| compound | symmetry | system | method | minimum Cu–P interatomic distance in charge state 0 [Å] | Cu displacement from the ideal lattice site, charge state 0 [Å] | minimum Cu–P interatomic distance in charge state -1 [Å] | Cu displacement from the ideal lattice site, charge state -1 [Å] | minimum Cu–P interatomic distance in charge state -2 [Å] | Cu displacement from the ideal lattice site, charge state -2 [Å] |
|---|---|---|---|---|---|---|---|---|---|
| InAl$_{3}$P$_{4}$ | P$\bar{4}$3m | substitutional Cu impurity at the In site (CuIn), an ordered alloy | DD-RSH-CAM | 2.35 | 0.16 | 2.39 | 0.01 | 2.36 | 0.00 |